Calculated properties

pair of neutral Re and Tl atoms in vacuum, lowest-lying state found, taken as positive with the positive pole at Tl by scalar-relativistic r2SCAN → electric dipole moment at an internuclear distance of 1.6 Å -0.31 D, electric dipole moment at an internuclear distance of 1.8 Å 0.29 D, electric dipole moment at an internuclear distance of 2 Å -0.77 D, electric dipole moment at an internuclear distance of 2.2 Å -0.61 D, electric dipole moment at an internuclear distance of 2.4 Å 0.06 D, electric dipole moment at an internuclear distance of 2.6 Å 0.16 D